First-principles data

HSE06-D3(BJ) on r2SCAN+rVV10 geometries run on a bilayer of MoSSe (S-Mo-Se from the bottom) on MoSSe (Se-Mo-S from the bottom) midway between AbA BcB and AbA CaC stacking, under a vertical pressure of 2 GPa, sites lettered from the bottom, anions in capitals (remark: not checked against measurements; sensitive to the layer spacing, which this method didn't relax) finished: stacking energy (enthalpy) relative to AbA BcB = 39.68 meV per unit cell
DFT (LDA) run on bilayer WSSe at the midpoint between AbA/BcB and AbA/CaC stacking (bottom layer S-W-Se, top layer Se-W-S, read upward), under a vertical pressure of 8 GPa, sites lettered from the bottom, anions in capitals (remark: not checked against measurements) finished: stacking energy (enthalpy) relative to AbA BcB = 67.45 meV per unit cell, spacing of the atomic planes bounding the van der Waals gap = 2.756 Å